Calculated properties

- ordered In0.5Ga0.5As0.5Sb0.5 (space group R3m), +1.5% equibiaxial strain in (0001): PBE+D3(BJ) density of states within about 0.2 eV of the Fermi level 0.092 states/eV per atom
- ordered Cd0.4Zn0.6Se0.2Te0.8 (space group R3m): MACE-MPA-0 (machine-learned potential) bulk modulus 42 GPa
- ordered AlSe0.25S0.75 (space group P3m1): PBE+D3(BJ) electron effective mass 0.51 electron masses
- Zr4Al2CN (space group P-3m1): vdW-DF-C09 theoretical band gap 0.00 eV
- portlandite CaH2O2: GW (G0W0 from PBE) theoretical band gap 6.82 eV
- rock-salt NaH, -1% equibiaxial strain in (001): PBE theoretical smallest direct gap 4.643 eV
- ordered Mo0.5W0.5O3 (space group P4mm), +1.2% equibiaxial strain in (110): WC mean in-plane stress, positive in tension 4.643 GPa
- BaCO3 (space group R32): MACE-MPA-0 (machine-learned potential) formation energy -2.40 eV per atom; vs observed: BaCO3 (witherite, Pnma): formation enthalpy -1216.3 kJ/mol (298 K)